Computed values

According to r2SCAN meta-GGA, the 30° Shockley partial dislocation in InP in F4̄3m (Burgers vector 1/6⟨112⟩, line along ⟨110⟩, glide plane (111), core structure: glide set, with its core atoms paired along the line, dipole array with cores 20 Å apart) (remark: not checked against measurements) has a θ_min at the In core of 89 °, a max. bond angle, In dislocation core of 128 °, a (ΔV/V_bulk)_min of the atomic Voronoi cells at the In core of -4.1 % and a most positive relative deviation of an atom's Voronoi cell volume from its bulk value at the In core of 7.3 %.